Simulation summary

GaAs (temperature: 300, bands: hse06, carriers: electrons, doping: 19) was studied in derived from HSE06 and from r2SCAN's bands fitted to HSE06's (with spin-orbit coupling), where its calculated E_g^SOC equals 1.20 eV. Experiment gives it a band gap of 1.35 eV (cubic).

CuKS in Cmcm was studied in r²SCAN, where its calculated band-gap energy equals 2.07 eV.